Formula & Symmetry & observed & Method & Formation energy [eV per atom] \\
\hline
copper(I) antimonide & P-3, trigonal & Cu3Sb (phase not stated): formation enthalpy -2.5 kcal/mol (298 K) & r2SCAN & 0.11 \\